Simulation summary

[r²SCAN+rVV10 on rescaled rev-vdW-DF2 geometries] F absorbed interstitially just under the (111) surface of Cu, least strongly bound atom of the F adlayer (5.9 nm⁻², 3 per cell), lowest-energy site at a depth of 2.15 to 4.3 Å, other adatoms remaining on the surface (remark: the same calculation in rev-vdW-DF2 missed its lab check on pure metals; a host atom moved far off its site; metastable, as a structure with a displaced host atom lies lower): energy referenced to fluorine adsorbed on the surface = 3.06 eV
[BEEF-vdW on rescaled rev-vdW-DF2 geometries] interstitial fluorine in the subsurface region of stepped Rh(211), least strongly bound atom of the F adlayer (5.6 nm⁻², 4 per cell), lowest-energy site at a depth of 2.15 to 4.3 Å, other adatoms remaining on the surface (remark: the same calculation in rev-vdW-DF2 missed its lab check on pure metals): energy referenced to fluorine adsorbed on the surface = 4.46 eV
[BEEF-vdW on rescaled rev-vdW-DF2 geometries] subsurface interstitial F under the W(110) surface, the most weakly bound atom of an adsorbed layer of 10.5 F atoms/nm² (6 per cell), with the others left on the surface, most stable site 2.15 to 4.3 Å deep (remark: the same calculation in rev-vdW-DF2 missed its lab check on pure metals): energy referenced to fluorine adsorbed on the surface = 6.31 eV